amorphous-phase InGaZnO$_{4}$, O atom (bonded to 2 In and 1 Zn; 2.72 Å from the defect) at interstitial H (charge -1; as H on metal; nearest metals Zn at 1.7 Å, Ga at 1.9 Å, In at 3.0 Å, In at 3.3 Å and Zn at 3.4 Å) by LAK on r2SCAN geometries (remark: such values missed their lab check; a learned potential made the glass; usually not the lowest form at this charge) -> C_Q (e²qQ/h) of ¹⁷O 4.24 MHz
a-In–Ga–Zn–O with cation ratio In:Ga:Zn = 1:1:4, O atom (bonded to 4 Zn at 1.95 to 2.02 Å), defect-free, quenched sample 3 by LAK on r2SCAN geometries (remark: such values missed their lab check; a learned potential made the glass) -> C_Q (e²qQ/h) of ¹⁷O -1.27 MHz
a-In–Ga–Zn–O with cation ratio In:Ga:Zn = 1:1:2, O atom (bonded to 2 In and 1 Ga; 3.30 Å from the defect) at an O vacancy holding one H (charge +1; as H on metal; the missing O was bonded to 1 In and 3 Zn; nearest metals Zn at 1.8 Å, In at 2.1 Å, Zn at 2.3 Å, Zn at 2.5 Å and Zn at 3.6 Å) by LAK on r2SCAN geometries (remark: such values missed their lab check; a learned potential made the glass) -> C_Q (e²qQ/h) of ¹⁷O 5.73 MHz
a-In–Ga–Zn–O with cation ratio In:Ga:Zn = 3:2:1, O atom (bonded to 2 In and 1 Ga; 2.04 Å from the defect) at interstitial H (charge -1; as a hydroxyl; nearest metals Ga at 2.4 Å, In at 2.8 Å, In at 2.9 Å, In at 3.1 Å and Ga at 3.1 Å) by HSE06 on r2SCAN geometries (remark: such values missed their lab check; a learned potential made the glass; metals trap two of the electrons, and in HSE06 such forms are almost never as stable as charge +1; includes a lasting rearrangement of the glass) -> C_Q (e²qQ/h) of ¹⁷O 5.22 MHz